{"compound": "Sn₄Se₅S₃", "space_group": "Pm, no. 6", "method": "r2SCAN+rVV10", "hole effective mass (harmonic mean over directions) [m₀]": 0.595}
{"compound": "TaCo3", "space_group": "R-3m", "method": "PET-OMat-S (machine-learned potential)", "heat of formation [eV per atom]": -0.2}
{"compound": "Co₄P₆N₁₂S", "space_group": "I4̄3m, no. 217", "method": "GGA-PBEsol", "remark": "not the ground state", "heat of formation [eV per atom]": -0.3}
{"compound": "C₃H₁₂AlN", "space_group": "R3m, no. 160", "system": "at 3 GPa", "method": "HSE06+D3", "atomic volume [Å³ per atom]": 8}
{"compound": "SnZn₂Co₃", "space_group": "P3̄m1, no. 164", "method": "AM05", "N(E) within ~0.2 eV of EF [states/eV per atom]": 0.480}
{"compound": "PdAg₂O₂", "space_group": "Immm, no. 71", "system": "+2% biaxial strain in the (010) plane, other dimensions held", "method": "PET-MAD-S 1.6 (machine-learned potential)", "remark": "without LO-TO splitting", "top zone-centre optical mode [1/cm]": 492}
{"compound": "SnCdPb₃Te₅", "space_group": "R3̄m, no. 166", "system": "R3m order with 14% unlike pairs", "method": "PET-MAD-S 1.6 (machine-learned potential)", "atomic volume [Å³ per atom]": 33}
{"compound": "PdYAs₂", "space_group": "P4/nmm, no. 129", "method": "HISS", "N(E) within ~0.2 eV of EF [states/eV per atom]": 0.563}
{"compound": "SeO₂", "space_group": "Pmc2₁, no. 26", "method": "HSE06+BSE", "Eb (lowest direct exciton) [eV]": 1.275, "photon energy of the first optically allowed exciton resonance [eV]": 4.240, "strong-absorption onset (α = 10 μm⁻¹) [eV]": 4.069, "reflectance at 589 nm [%]": 13.11, "589 nm refractive index": 2.135, "expt.": "SeO2 (P42/mbc): refractive index = 1.76 (at 589 nm)"}
{"compound": "Pt₇Ta₆", "space_group": "R3̄m, no. 166", "method": "GGA-PBEsol", "heat of formation [eV per atom]": -0.5}
{"compound": "monoclinic TaInO₄", "system": "-3% uniaxial strain along [100]", "method": "vdW-DF2", "remark": "doubtful", "hole effective mass (harmonic mean over directions) [m₀]": 2.272}
{"compound": "GaCdZnLiSe₄", "space_group": "I4̄, no. 82", "system": "+2.25% biaxial strain in the (110) plane, other dimensions held", "method": "r²SCAN", "hole effective mass (harmonic mean over directions) [m₀]": 0.402, "strain energy [meV atom⁻¹]": 8.469, "mean biaxial stress (tension positive) [GPa]": 2.321}
{"compound": "Sr2ZrTaO6", "space_group": "Fm-3m", "method": "v2-sregTM", "N(E) within ~0.2 eV of EF [states/eV per atom]": 0.199}
{"compound": "Pt₄Zr₄SiGe₃", "space_group": "Pm, no. 6", "method": "HSE", "atomic volume [Å³ per atom]": 17}
{"compound": "Pb₃CdS₃Se", "space_group": "R3m, no. 160", "method": "r²SCAN", "a-axis length [Å]": 4.165, "c-axis lattice parameter [Å]": 40.91, "density [g/cc]": 7.369, "mean nearest-neighbour distance [Å]": 2.917}
{"compound": "Ir₃Sc₄", "space_group": "R3̄m, no. 166", "system": "+0.5% uniaxial strain along [11-20]", "method": "vdW-DF2", "N(E) within ~0.2 eV of EF [states/eV per atom]": 0.558}
{"compound": "Pb₂STe", "space_group": "C2/m, no. 12", "method": "r²SCAN", "VRH shear modulus G [GPa]": 25.85, "E_VRH [GPa]": 65.63, "relative energy vs. the P4/mmm polymorph [meV atom⁻¹]": -50.74, "isotropic Poisson ratio (VRH)": 0.269, "polycrystalline P-wave velocity [km/s]": 3.239}
{"compound": "InSrB₂O₆", "space_group": "R3̄, no. 148", "method": "r²SCAN", "heat of formation [eV per atom]": -2.4}
{"compound": "VSSe", "space_group": "P63mc", "method": "HSE", "remark": "not the ground state; doubtful", "calculated energy gap [eV]": 0.0}
{"compound": "RhCuF₆", "space_group": "P3̄, no. 147", "method": "BEEF-vdW", "remark": "doubtful: it includes the strain energy of another functional's geometry", "ΔE vs. R3̄ order [meV atom⁻¹]": 47.58}
{"compound": "FeRhPt", "space_group": "I4mm", "system": "+3.6% shear strain between [001] and [100]", "method": "r2SCAN+SOC", "remark": "not the ground state", "N(E) within ~0.2 eV of EF [states/eV per atom]": 0.949, "max. atomic spin moment ms [μ_B]": 3.233, "maximum magnitude of the site-projected orbital moment [μ_B]": 0.055}
{"compound": "GaCd₃In₄Zr₈", "space_group": "I4/mmm, no. 139", "method": "PET-OMat-S (machine-learned potential)", "VRH shear modulus G [GPa]": 29.13, "E_VRH [GPa]": 78.81, "C11 [GPa]": 114.0, "C12 [GPa]": 63.21, "C13 [GPa]": 87.56, "C33 [GPa]": 102.3}
{"compound": "Ni₉ScMg₂", "space_group": "R3̄m, no. 166", "system": "+2% biaxial strain in the (0001) plane, other dimensions held", "method": "GAM", "total magnetic moment per atom [Bohr magnetons per atom]": 0.3}
{"compound": "Fe₂NbBa₃S₉", "space_group": "P3̄m1, no. 164", "system": "at 1 GPa", "method": "r²SCAN", "N(E) within ~0.4 eV of EF [states/eV per atom]": 0.425, "near-EF spin polarization [%]": -25.95, "max. atomic spin moment ms [μ_B]": 3.461}